First-principles data

Formula, Symmetry, Method, Remark, Result
Th3P4-type Ti3N4, I-43d, PBEsol, -, shear modulus (Hill average) 152.4 GPa; Young's modulus (Hill average) 381.0 GPa; elastic constant C11 447.4 GPa; elastic constant C12 157.2 GPa; elastic constant C44 157.5 GPa; Poisson's ratio (Hill average) 0.250
ordered Sr2Ge0.5Sn0.5, R-3m, LDA, -, shear modulus (Hill average) 17.36 GPa; Young's modulus (Hill average) 43.82 GPa; elastic constant C11 52.14 GPa; elastic constant C12 18.73 GPa; elastic constant C13 21.14 GPa
CrBr2Cl, P1, rVV10, -, shear modulus (Hill average) 12.28 GPa; Young's modulus (Hill average) 31.20 GPa; largest spin moment on one atom 2.802 μB; Poisson's ratio (Hill average) 0.271
Ca2AuN, R3m, PET-OMAD-S (machine-learned potential), -, shear modulus (Hill average) 30.72 GPa; Young's modulus (Hill average) 78.52 GPa; elastic constant C11 97.61 GPa; elastic constant C12 41.91 GPa; elastic constant C13 35.52 GPa; elastic constant C33 109.8 GPa
Ga2NbMg, P4/mmm, PET-OMAD-S (machine-learned potential), -, shear modulus (Hill average) 58.09 GPa; Young's modulus (Hill average) 145.6 GPa; elastic constant C11 135.0 GPa; elastic constant C12 72.41 GPa; elastic constant C13 71.25 GPa; elastic constant C33 198.8 GPa
Cs2Li4PSb, Pmm2, PBEsol, -, shear modulus (Hill average) 10.87 GPa; Young's modulus (Hill average) 27.35 GPa; Poisson's ratio (Hill average) 0.258; longitudinal speed of sound in a polycrystal 3.156 km/s; transverse speed of sound in a polycrystal 1.802 km/s
Hf3TaCN3, P3m1, PET-OMat-S (machine-learned potential), -, shear modulus (Hill average) 143.7 GPa; Young's modulus (Hill average) 362.2 GPa; elastic constant C11 477.9 GPa; elastic constant C12 141.5 GPa; elastic constant C13 129.9 GPa; elastic constant C33 510.4 GPa
CaMgGe2P4, I-4, PET-OMat-S (machine-learned potential), doubtful: the cell is unstable against strain in DFT, shear modulus (Hill average) 19.37 GPa; Young's modulus (Hill average) 51.14 GPa; elastic constant C11 114.3 GPa; elastic constant C12 49.22 GPa; elastic constant C13 42.54 GPa; elastic constant C33 36.52 GPa
Ru3Ni, C2/m, MACE-MPA-0 (machine-learned potential), -, shear modulus (Hill average) 150.3 GPa; Young's modulus (Hill average) 380.9 GPa; Poisson's ratio (Hill average) 0.268; longitudinal speed of sound in a polycrystal 6.475 km/s; transverse speed of sound in a polycrystal 3.648 km/s; elastic Debye temperature 509.9 K
FrBr2, C2/m, PET-MAD-S 1.6 (machine-learned potential), -, shear modulus (Hill average) 6.43 GPa; Young's modulus (Hill average) 16.85 GPa; Poisson's ratio (Hill average) 0.309; longitudinal speed of sound in a polycrystal 2.189 km/s; transverse speed of sound in a polycrystal 1.150 km/s; elastic Debye temperature 108.8 K
Sc4Sb2AsTe, Cmmm, PET-OMat-S (machine-learned potential), -, shear modulus (Hill average) 38.82 GPa; Young's modulus (Hill average) 97.87 GPa; Poisson's ratio (Hill average) 0.261; longitudinal speed of sound in a polycrystal 4.738 km/s; transverse speed of sound in a polycrystal 2.696 km/s; elastic Debye temperature 307.9 K
ScBaSiF, P4/nmm, PBEsol, -, shear modulus (Hill average) 23.58 GPa; Young's modulus (Hill average) 60.09 GPa; elastic constant C11 91.23 GPa; elastic constant C12 24.67 GPa; elastic constant C13 32.77 GPa
Ni2Ti, Fd-3m, EAM (force field), -, shear modulus (Hill average) 67.16 GPa; Young's modulus (Hill average) 174.3 GPa; elastic constant C11 217.2 GPa; elastic constant C12 106.9 GPa; elastic constant C44 76.61 GPa; Poisson's ratio (Hill average) 0.298
I4BrF3, Imm2, PET-MAD-S 1.6+D3(BJ) (machine-learned potential), -, shear modulus (Hill average) 4.88 GPa; Young's modulus (Hill average) 12.42 GPa; highest zone-centre vibration of the computed cell 429.2 cm⁻¹; energy of mixing from IBr and IF in the Cmcm structure -3.387 meV/atom; Poisson's ratio (Hill average) 0.271; longitudinal speed of sound in a polycrystal 1.884 km/s
YCaSb, P4/nmm, PET-OMat-S (machine-learned potential), -, shear modulus (Hill average) 26.58 GPa; Young's modulus (Hill average) 66.35 GPa; elastic constant C11 72.11 GPa; elastic constant C12 25.79 GPa; elastic constant C13 27.40 GPa; elastic constant C33 92.82 GPa
In2Co, I4/mcm, SevenNet-0 (machine-learned potential), -, shear modulus (Hill average) 18.77 GPa; Young's modulus (Hill average) 50.93 GPa; elastic constant C11 97.33 GPa; elastic constant C12 52.35 GPa; elastic constant C13 44.22 GPa; elastic constant C33 69.25 GPa